Simulation summary

| crystal | symmetry | system | method | remark | result |
|---|---|---|---|---|---|
| amorphous In-Ga-Zn oxide (In:Ga:Zn = 1:3:2) | - | Zn atom (bonded to 5 O; 2.82 Å from the defect) at an O vacancy holding one H (charge -1; as H on metal; the missing O was bonded to 2 Ga and 1 Zn; nearest metals Ga at 1.5 Å, Ga at 1.6 Å, Zn at 2.0 Å, Ga at 3.5 Å and Zn at 3.5 Å) | LAK on r²SCAN geometries | such values missed their lab check; a learned potential made the glass; metals trap two of the electrons, and in HSE06 such forms are almost never as stable as charge +1 | quadrupole coupling C_Q of ⁶⁷Zn -24.9 MHz |
| wurtzite AlN | P63mc | Ca on Al's site next to Zr on Al's site, charge -1, spin 1/2, about Cs symmetry, nucleus: Al with 4 N at 1.87 to 1.92 Å, 3.0 Å from the atom with the most spin | HSE06 | - | quadrupole coupling eQVzz/h of ²⁷Al -2.73 MHz; field-gradient asymmetry η 0.38; net spin on the atom (in its Voronoi cell) 0.018 electrons; net s spin on the atom (in its PAW sphere) 0.003 electrons; net d spin on the atom (in its PAW sphere) 0.006 electrons |
| interstitial hydrogen in amorphous gallium tin zinc oxide (Ga:Sn:Zn = 1:2:4) | - | E_F − E_CBM = 0, Δμ = 0 with respect to ½H2 | DD-PBE0 | a learned potential made the glass; not checked against measurements | standard deviation over sites of the formation energy (charge +1) 0.21 eV; standard deviation over sites of the formation energy (charge -1) 0.38 eV; standard deviation over sites of the formation energy (charge -1, counting only the hydride at -1) 0.32 eV |
| Si(111), with one Cl on each top Si atom | - | O atom (bonded to 2 Si of the surface; one of 2 alike) of reacted RuO4 (split into ClO2Ru (with Cl from the slab, on Si) and 2 × O (on Si)), coverage 0.87 per nm² | r²SCAN+rVV10 | other products may be lower | shortest bond length O-Si (to the surface) 1.61 Å; longest bond length O-Si (to the surface) 1.67 Å; height above the adsorbate-free surface's top heavy atom -1.6 Å |